Crystal  Case  Theory  Remark  Result
clean β-Si3N4(0001) surface  N atom (bonded to N, and to N and Si of the surface) of intact adsorbed N2O, coverage = 0.67/nm2  PBEsol ΔSCF on r²SCAN+rVV10 geometries  its lab check passed, but had no case like this; the surface is metastable, as it has a lower form; less sure, as electrons probably drifted into a level that the hole pulls down  binding energy E_b of the nitrogen 1s level with respect to the vacuum level of the surface without adsorbates (calibrated to one measured line) 407.34 eV; N 1s binding energy shift relative to the substrate peak 4.53 eV
amorphous HfO2 with 6.7 F atoms/nm²  N atom (bonded to H and 2 C, and to Hf of the surface; donating an H bond to F) of intact adsorbed HNMe2, coverage = 0.84/nm2  HSE06 ΔSCF on r²SCAN+rVV10 geometries  its lab check passed, but had no case like this; one small patch, and a learned potential made the glass; the surface is metastable, as it has a lower form; a bond of the surface opens  binding energy E_b of the nitrogen 1s level with respect to the vacuum level of the surface without adsorbates (calibrated to one measured line) 405.86 eV
AlN(10-10) slab with each top Al terminated by a single NH2 and each top N by a single H  surface N atom (bonded to 3 Al, and to Al of the adsorbate; 1.7 Å below the adsorbate-free surface's top heavy atom) beside the adsorbed product of the step N-AlEt2* + N2H4 → N-AlEt(NHNH2)* + C2H6 (earlier: AlEt3 monomer binds at N-H and loses Et as C2H6), coverage = 1.08/nm2  HSE06 ΔSCF on r²SCAN+rVV10 geometries  its lab check passed, but had no case like this; the product may have lower forms  binding energy E_b of the nitrogen 1s level with respect to the vacuum level of the surface without adsorbates (calibrated to one measured line) 400.98 eV; N 1s binding energy shift relative to the substrate peak 0.04 eV
dried a-SiO2 slab with a free OH coverage of 1.4 nm⁻² and strained Si exposed at the surface  N atom (bonded to 2 C and Sn, and to Si of the surface; one of 2 alike) of intact adsorbed Sn(NMe2)4, coverage = 0.69/nm2  PBEsol ΔSCF on r²SCAN+rVV10 geometries  its lab check passed, but had no case like this; one small patch, and a learned potential made the glass; the surface is metastable, as it has a lower form  binding energy E_b of the nitrogen 1s level with respect to the vacuum level of the surface without adsorbates (calibrated to one measured line) 405.17 eV